DFT results

Task: estimate the rSCAN result for CdAl$_2$Te$_4$ [I422, No. 97] (remark: doubtful: it includes the strain energy of another functional's geometry).
Answer: energy of formation -0.36 eV/atom

Q: What does r2SCAN+D3(BJ) give for RbMgH$_2$F [P4/mmm, No. 123]?
A: The energy of formation is -1.41 eV/atom.